Calculated properties

| Formula | Case | Method | Remark | d_min(Si–O) [Å] | Longest Si-O bond distance [Å] | Internuclear distance of the silicon-carbon bond [Å] | r(Si_ads–O_surf) [Å] | Vertical distance above the highest heavy atom of the adsorbate-free surface [Å] |
|---|---|---|---|---|---|---|---|---|
| dried a-SiO2 slab with a free OH coverage of 1.4 nm⁻² and strained Si exposed at the surface | Si atom (in C8H11O2Si; bonded to 2 O and C, and to O of the surface) of reacted SiPh(OMe)3 (split into C8H11O2Si (on O) and CH3O (on Si)), coverage = 0.69/nm2 | r²SCAN+rVV10 | one small patch, and a learned potential made the glass; the surface is metastable, as it has a lower form; other products may be lower | 1.62 | 1.63 | 1.85 | 1.63 | 1.6 |